Computed values

| compound | method | spacing [Å] |
|---|---|---|
| cobalt aluminide (110) deposited on scheelite-type YLF (112) | r2SCAN+rVV10 | 1.92 |
| Au(111) on V-ended V2AlC(0001) (211 MAX structure) | r2SCAN+rVV10 | 2.19 |
| lithium (110) deposited on rock salt-type calcium oxide (001) | r2SCAN+rVV10 | 2.55 |
| Mo(110) on Mg2SiO4(100) (olivine structure) | r2SCAN+rVV10 | 2.33 |
| palladium (001) deposited on N-terminated ε-Fe2N-type ditantalum nitride (0001) | r2SCAN+rVV10 | 1.67 |
| NiAl(110) on SrO-ended SrTiO3(001) (cubic perovskite structure) | r2SCAN+rVV10 | 2.51 |
| CuAu(101) on Ga2O3(0001) (corundum structure) | r2SCAN+rVV10 | 1.98 |
| CuPd (110) deposited on lithium niobate-type lithium tantalate (10−10) | r2SCAN+rVV10 | 1.97 |
| tin (100) deposited on carbon (001) (diamond type) | r2SCAN+rVV10 | 2.01 |
| copper (111) deposited on wurtzite-type zinc oxide (11−20) | r2SCAN+rVV10 | 2.05 |
| titanium nitride (001) deposited on rock salt-type scandium nitride (001) | r2SCAN+rVV10 | 2.44 |
| silver (111) deposited on alumina (11−20) (corundum type) | r2SCAN+rVV10 | 2.21 |
| antimony (0001) deposited on bixbyite-type scandium oxide (110) | r2SCAN+rVV10 | 2.22 |
| titanium aluminide (101) deposited on hafnium oxide (110) (polar orthorhombic hafnia type) | r2SCAN+rVV10 | 1.13 |
| Sn(100) on La2SiO5(−101) (X1 oxyorthosilicate structure) | r2SCAN+rVV10 | 2.24 |
| ruthenium (0001) deposited on β-NaFeO2-type lithium gallate (010) | r2SCAN+rVV10 | 1.80 |
| tin (100) deposited on β-YF3-type yttrium fluoride (001) | r2SCAN+rVV10 | 2.68 |
| ruthenium (0001) deposited on titanium dioxide (101) (rutile type) | r2SCAN+rVV10 | 1.76 |
| indium (101) deposited on O-terminated delafossite-type PtCoO2 (0001) | r2SCAN+rVV10 | 2.11 |
| RuAl(110) on HfO2(−111) (baddeleyite structure) | r2SCAN+rVV10 | 1.40 |
| scandium trialuminide (111) deposited on ilmenite-type magnesium titanate (10−14) | r2SCAN+rVV10 | 1.53 |
| rhodium (111) deposited on trigonal boria-type boron oxide (01−11) | r2SCAN+rVV10 | 2.12 |
| platinum (001) deposited on gallium oxide (01−12) (corundum type) | r2SCAN+rVV10 | 1.93 |
| V(110) on LaScO3(100) (orthorhombic perovskite structure) | r2SCAN+rVV10 | 1.41 |
| Pt3Sn(111) on SrSnO3(001) (orthorhombic perovskite structure) | r2SCAN+rVV10 | 1.89 |
| Pb(111) on La2O3(0001) (A-type sesquioxide structure) | r2SCAN+rVV10 | 2.81 |
| Cu3Au (111) deposited on paratellurite-type tellurium dioxide (100) | r2SCAN+rVV10 | 2.06 |
| Pt(111) on Li2CO3(001) (zabuyelite structure) | r2SCAN+rVV10 | 2.69 |
| rhodium (111) deposited on Al-terminated 211 MAX-type Ti2AlC (0001) | r2SCAN+rVV10 | 1.91 |
| nickel monoaluminide (110) deposited on Ti-terminated orthorhombic perovskite-type calcium titanate (010) | r2SCAN+rVV10 | 2.14 |
| cerium (001) deposited on C40-type tantalum disilicide (10−11) | r2SCAN+rVV10 | 1.50 |
| scandium trialuminide (111) deposited on zirconia (210) (polar orthorhombic hafnia type) | r2SCAN+rVV10 | 1.82 |